First-principles data

At the r2SCAN level, omega-Zr [P6/mmm] shows a mean linear thermal expansion (100 K) of 5.0 ppm/K, a mean linear thermal expansion (200 K) of 6.4 ppm/K, a mean linear thermal expansion (300 K) of 6.8 ppm/K, a mean linear thermal expansion (400 K) of 6.9 ppm/K, a mean linear thermal expansion (500 K) of 7.0 ppm/K and a mean linear thermal expansion (700 K) of 7.1 ppm/K. When Zr (α (hcp), P63/mmc) is measured, the linear thermal expansion coefficient is 5.89 10⁻⁶/K (298 K, bulk average).

At the HSE06 with spin–orbit coupling level, conduction-band electrons in GeAsTe₃ [P-31m] shows a highest power factor over relaxation time (with a coefficient of at least 100 microvolt per K, 300 K) of 3.6 ×10¹⁰ W/(m K² s) and a highest power factor over relaxation time (with a coefficient of at least 100 microvolt per K, 600 K) of 24 ×10¹⁰ W/(m K² s).

According to r2SCAN, RuSbS [P21/c] (at 300 K) has a frequency below which heat is carried (50%) of 66 cm-1 and a frequency below which heat is carried (90%) of 129 cm-1.

According to r2SCAN, the XPS B 1s signal of BaIr₂B₂ [I4/mmm] (reference: ZrB2, in space group 191) has a binding energy from the Fermi level of 188.06 eV, a binding energy shift of 0.16 eV, an initial state part of the shift of 0.54 eV and a screening part of the shift of -0.38 eV.